Calculated properties

r²SCAN predicts that a Zn atom (with a share of the trapped electrons; neighbours O at 1.90, 1.99 and 2.29 Å; nearest metal Zn at 2.40 Å; 1.69 Å from the defect) at an O vacancy (charge 0; the missing O was bonded to 1 Ga and 3 Zn; nearest metals Zn at 1.7 Å, Zn at 1.8 Å, Zn at 1.9 Å, Ga at 3.0 Å and Zn at 3.2 Å) in amorphous Ga-Zn oxide (Ga:Zn = 1:2) (remark: such values missed their lab check; a learned potential made the glass; includes a lasting rearrangement of the glass) has a QCC C_Q for Zn-67 of 30.1 MHz and an asymmetry parameter η of the electric field gradient tensor of 0.52.
rev-vdW-DF2 predicts that the reaction ZrBr* + H* → Zr* + HBr* on Al-terminated D023-ZrAl3(110) (remark: this method missed its lab check; a lower minimum lies just before the saddle; the top lies below the separated reactants or products) has a transition-state energy relative to the separately adsorbed reactants of 2.61 eV.
r2SCAN+rVV10 predicts that the reaction H(surface) + 1/2 F2(g) → F(surface) + 1/2 H2(g) on (2×1) Ge(100) with H on every dimer atom, one each, after 6.3 nm⁻² of the H is displaced by F (1.28 nm² surface cell) (remark: this method missed its lab check on metals) has a mean energy change of the reaction on going from zero to this coverage of -3.09 eV.
r2SCAN ΔSCF on r2SCAN+rVV10 geometries gives a surface In atom (bonded to 5 O; 3.8 Å below the adsorbate-free surface's top heavy atom) beside the adsorbed product of the step O-H* + O-AlMeCl* → (O)2AlCl* + CH4 (earlier: AlMe2Cl monomer binds at O-H and loses Me as CH4) on amorphous InGaZnO₄ with 6.9 OH groups/nm² (adsorbed at a surface density of 0.86 × 10¹⁴ per cm²) (remark: its lab check passed, but had no case like this; one small patch, and a learned potential made the glass; the surface is metastable, as it has a lower form; its calibration, in a metal, may not carry over; the product may have lower forms) an In 3d5/2 binding energy (referenced to the vacuum level of the adsorbate-free surface, calibrated to one measured line) of 449.20 eV.
PBEsol predicts that lanthanum-doped Hf₀.₅Zr₀.₅O₂ in the polar Pca2_1 phase, La on 12.5% of cation sites with compensating V_O on 3.12% of O sites ((001) layer under equibiaxial strain of +2%, one Hf₁₄Zr₁₄La₄O₆₂ special quasi-random cell, domain-wall-free switching through Pbcm with oxygen displaced across the cation layers) (remark: not checked against measurements; the polar phase is strongly distorted; includes an atom's hop to another site) has a ΔE(reversed − initial), same dopant site occupancy of 43.4 meV per formula unit and a c-axis spontaneous polarization, half the polarization change on switching of 78.2 μC/cm².
r²SCAN gives an O atom (bonded to 2 In and 1 Ga; 2.65 Å from the defect) at interstitial H (charge +1; as a hydroxyl; nearest metals Ga at 2.3 Å, In at 2.5 Å, In at 2.5 Å, Ga at 2.6 Å and Ga at 2.8 Å) in a-InGaZnO (In:Ga:Zn = 1:4:1) (remark: such values missed their lab check; a learned potential made the glass) an oxygen-17 quadrupolar coupling C_Q of 4.75 MHz and an asymmetry parameter η of the electric field gradient tensor of 0.36.
r²SCAN gives an O atom (bonded to 2 In and 2 Zn; 3.05 Å from the defect) at an O vacancy holding two H (charge +2; as one H on metal and a hydroxyl; the missing O was bonded to 1 In, 1 Ga and 2 Zn; nearest metals Zn at 2.0 Å, Zn at 2.0 Å, In at 2.2 Å, Ga at 2.4 Å and Zn at 3.4 Å) in a-InGaZnO (In:Ga:Zn = 1:1:2) (remark: such values missed their lab check; a learned potential made the glass) an oxygen-17 quadrupolar coupling C_Q of -2.79 MHz and an asymmetry parameter η of the electric field gradient tensor of 0.45.
ωB97M-V/SMD//B3LYP-D4 predicts that the cleavage of the W–O bond by aqueous OH⁻ in the WO₂(OH)-OWO₂OH cluster model of WO₃ (4 extra explicit H2O, [etchant] = 1 M, hydrolysis pathway) (remark: this method missed its lab check; includes the metal's uptake of water; the metal may hold too few waters; forms with a further bridge, which can be much lower, were left out) has a product complex (PC) electronic energy relative to infinitely separated reactants of -188.3 kJ/mol.